{"compound": "am-InGaZnO4", "system": "Ga atom (bonded to 6 O; 2.54 Å from the defect) at interstitial H (charge -1; as a hydroxyl; nearest metals Ga at 2.4 Å, Ga at 2.5 Å, Ga at 2.7 Å, In at 2.8 Å and Ga at 2.9 Å)", "method": "HSE06 on r²SCAN geometries", "remark": "such values missed their lab check; a learned potential made the glass; it may ionize in a larger cell; metals trap two of the electrons, and in HSE06 such forms are almost never as stable as charge +1", "⁷¹Ga quadrupolar coupling constant C_Q [MHz]": -18.4}